First-principles data

compound & symmetry & system & method & surface energy σ [J/m2] \\
\hline
BiSc$_2$Sb(0001) surface & P6$_3$/mmc & terminated by half a plane of Bi over Sc & r²SCAN+rVV10 & 1.48 \\
RhMnSi(100) surface & Pnma & terminated by Mn over Rh & r²SCAN & 1.81 \\
orthorhombic lead dichloride(100) surface & - & terminated by Cl over Cl and Pb & r²SCAN+rVV10 & 0.43 \\
ZnMg$_3$O$_4$(01$\bar{1}$5) surface & R$\bar{3}$m & terminated by half a plane of Zn over O & r²SCAN & 1.41 \\
RuRhGa2 & Fm-3m & (100) surface, ending in half a plane of Ga over RuRh & r²SCAN & 2.31 \\
Ga$_2$Nb$_3$(211) surface & P4/mbm & terminated by half a plane of Nb over Nb and 2 Ga & r²SCAN & 2.27 \\
Nb$_2$SrKO$_6$F(001) surface & Immm & terminated by K over 2 O & r²SCAN & 0.33 \\
scandium monosulphide(0001) surface & P6$_3$/mmc & terminated by half a plane of S over Sc & r²SCAN & 1.31 \\
Bi$_4$Au$_3$La$_3$(100) surface & I$\bar{4}$3d & terminated by half a plane of La$_2$Au$_2$ over 2 Bi & r²SCAN+rVV10 & 1.13 \\
In$_2$La(101) surface & Imma & terminated by La over 2 In & r²SCAN & 0.96 \\
BaZrSiO5 & C2/c & (130) surface, ending in 2 O over O & r²SCAN & 1.08 \\
CaAg2F4 & Cmmm & (241) surface, ending in 2 F over CaAg2 & r²SCAN & 0.30 \\
EuPdCd & Pnma & (100) surface, ending in Eu over Cd & r²SCAN & 0.92 \\
CoK$_6$Se$_4$(11$\bar{2}$0) surface & P6$_3$mc & terminated by K over KSe & r²SCAN+rVV10 & 0.38 \\
Al$_3$AgCa$_3$Ge$_2$(10$\bar{1}$0) surface & P$\bar{6}$2m & terminated by Ca over Ge & r²SCAN & 1.02 \\
Ba$_3$BAsS$_7$(001) surface & Pnma & terminated by half a plane of S over As & r²SCAN+rVV10 & 0.48 \\
MnMgCaF$_6$(10$\bar{1}$2) surface & P$\bar{3}$1c & terminated by F over F and F & r²SCAN+U & 0.55 \\
GaSbS3 & Pnma & (001) surface, ending in S over Sb & r²SCAN+rVV10 & 0.18 \\
potassium monophosphide(011) surface & P2$_1$2$_1$2$_1$ & terminated by K over K and K & r²SCAN+rVV10 & 0.33 \\
DyMoO4Cl & C2/m & (110) surface, ending in Cl over O & r²SCAN & 0.50 \\
C$_6$H$_{12}$Ga$_4$O$_{18}$P$_6$(011) surface & P$\bar{1}$ & terminated by half a plane of O over O, P, H, GaHO, half a plane of O and C & r²SCAN+rVV10 & 0.94 \\
Hg$_2$Ca(0001) surface & P6/mmm & terminated by half a plane of Hg over Ca & r²SCAN & 0.69 \\
Sc$_4$N$_3$(0001) surface & R$\bar{3}$m & terminated by Sc over N & r²SCAN & 1.69 \\
Mo$_2$TaB$_2$(201) surface & P4/mbm & terminated by B over Mo & r²SCAN & 2.67 \\